Calculations on LaY2Zr (space group R3m, #160) with DFT (r2SCAN) yield an optical reflectivity R at 450 nm of 60 %, an optical reflectivity R at 550 nm of 60 %, an optical reflectivity R at 633 nm of 62 % and an optical reflectivity R at 650 nm of 61 %.
Calculations on Zr3GeAs2 (space group Immm, #71) with DFT (r2SCAN) yield an optical reflectivity R at 450 nm of 47 %, an optical reflectivity R at 550 nm of 44 %, an optical reflectivity R at 633 nm of 40 % and an optical reflectivity R at 650 nm of 40 %.
Calculations on HoIn3 (space group Pm-3m, #221) with DFT (r2SCAN) yield an optical reflectivity R at 450 nm of 71 %, an optical reflectivity R at 550 nm of 74 %, an optical reflectivity R at 633 nm of 70 % and an optical reflectivity R at 650 nm of 70 %.
With r2SCAN+rVV10, we obtain for CuAs2Se (space group P3m1, #156) an optical reflectivity R at 450 nm of 36 %, an optical reflectivity R at 550 nm of 39 %, an optical reflectivity R at 633 nm of 37 % and an optical reflectivity R at 650 nm of 38 %.
With DFT (r2SCAN), we obtain for BaZnSn3 (space group I4mm, #107) an optical reflectivity R at 450 nm of 59 %, an optical reflectivity R at 550 nm of 59 %, an optical reflectivity R at 633 nm of 55 % and an optical reflectivity R at 650 nm of 55 %.
With r2SCAN+rVV10, we obtain for NaPaSe2 (space group R-3m, #166) an optical reflectivity R at 450 nm of 18 %, an optical reflectivity R at 550 nm of 12 %, an optical reflectivity R at 633 nm of 30 % and an optical reflectivity R at 650 nm of 32 %.
Calculations on TiPtCu (space group Cmcm) with DFT (r2SCAN) yield an optical reflectivity R at 450 nm of 51 %, an optical reflectivity R at 550 nm of 52 %, an optical reflectivity R at 633 nm of 52 % and an optical reflectivity R at 650 nm of 52 %.
Calculations on Zr2Co2Ag (space group P4/mbm) with DFT (r2SCAN) yield an optical reflectivity R at 450 nm of 56 %, an optical reflectivity R at 550 nm of 55 %, an optical reflectivity R at 633 nm of 56 % and an optical reflectivity R at 650 nm of 56 %.
Calculations on TiFeRh2 (space group P4/mmm, #123) with DFT (r2SCAN) yield an optical reflectivity R at 450 nm of 62 %, an optical reflectivity R at 550 nm of 57 %, an optical reflectivity R at 633 nm of 58 % and an optical reflectivity R at 650 nm of 58 %.
With DFT (r2SCAN), we obtain for La3PtAg2 (space group Cmmm) an optical reflectivity R at 450 nm of 45 %, an optical reflectivity R at 550 nm of 53 %, an optical reflectivity R at 633 nm of 49 % and an optical reflectivity R at 650 nm of 49 %.
With DFT (r2SCAN), we obtain for Pt2NiAl (space group I4/mmm, #139) an optical reflectivity R at 450 nm of 58 %, an optical reflectivity R at 550 nm of 58 %, an optical reflectivity R at 633 nm of 57 % and an optical reflectivity R at 650 nm of 57 %.
Calculations on VWIr3 (space group P-1, #2) with DFT (r2SCAN) yield an optical reflectivity R at 450 nm of 62 %, an optical reflectivity R at 550 nm of 63 %, an optical reflectivity R at 633 nm of 63 % and an optical reflectivity R at 650 nm of 63 %.